DFT results

formula & symmetry & functional & remark & formation enthalpy [eV/atom] \\
\hline
Ga1 Mg1 Ni1 Ru1 & F-43m, no. 216 & r2SCAN & - & -0.26 \\
ScNbO4 & C2/m & vdW-DF-cx & doubtful: it includes the strain energy of another functional's geometry & -3.28 \\
F2 K1 Rb1 & Fm-3m, no. 225 & SOGGA & - & -2.57 \\
Bi2 Se7 Sr2 & Imma, no. 74 & r2SCAN+D3(BJ) & - & -0.87 \\
Ga2Al3Sb5 & Imm2 & r2SCAN & - & -0.24 \\
As2 Nb1 Si2 Ti1 & P4mm, no. 99 & HSE06 & - & -0.72 \\
H2Hg2O3 & P-3m1 & HSE06+D3(BJ) & - & -0.48 \\
As2 Ga1 In1 & R-3m, no. 166 & PBEsol & - & -0.05 \\
Mo2 Nb1 W1 & Imm2, no. 44 & HSE06 & - & -0.10 \\
In1 Ni2 Si2 & I4/mmm, no. 139 & PBEsol & - & -0.22 \\
Ba1 Be2 P2 & I4/mmm, no. 139 & r2SCAN & - & -0.86 \\
Ge7 Si1 & Pmm2, no. 25 & r2SCAN & - & 0.00 \\
Ge4 Mo1 Ta1 Ti6 & C2/m, no. 12 & r2SCAN & - & -0.52 \\
Ga1 Hf2 P1 & Cmcm, no. 63 & r2SCAN & - & -0.99 \\
KRb3Li2Bi2 & Pm & PBEsol & - & -0.42 \\
C1 Nb1 Ta1 Te2 & C2/m, no. 12 & HSE06+D3(BJ) & - & -0.64 \\
Cu4 Ga2 Y1 & I4/mmm, no. 139 & r2SCAN+SOC & - & -0.29 \\
CaScSe2 & R-3m & r2SCAN & - & -2.04 \\
In1 O1 Sc1 Yb2 & P4/mmm, no. 123 & BEEF-vdW & - & -1.51 \\
KPd2P2 & I4/mmm & r2SCAN+SOC & - & -0.50 \\
Ba4 Se1 Te3 & Pm-3m, no. 221 & PBEsol & - & -1.84 \\
Mo7 Nb1 Ta4 & I4/mmm, no. 139 & BEEF-vdW & - & -0.17 \\
Ca1 In4 Sb2 & C2/m, no. 12 & PET-MAD-S 1.6 (machine-learned potential) & - & -0.24 \\
P1 Rh1 S1 & P2$_{1}$3, no. 198 & MACE-MPA-0 (machine-learned potential) & - & -0.73 \\
Al1 Pt1 Rh2 & P4/mmm, no. 123 & r2SCAN & - & -0.58 \\
InGaAlP2As & Cm & LDA & - & -0.38 \\
Sc3TiGa2Co6 & Immm & PBEsol & - & -0.44 \\
NaAlSe2 & R-3m & r2SCAN & - & -1.18 \\
ZrIr2Cu & P4/mmm & PBEsol & - & -0.54 \\
Cu3 Ga1 & Pm-3m, no. 221 & LAK & - & -0.09 \\
Al1 Ge1 W4 & I422, no. 97 & PET-OMAD-S (machine-learned potential) & - & 0.12 \\
Al1 Lu1 O3 & R-3c, no. 167 & SevenNet-0 (machine-learned potential) & - & -3.34 \\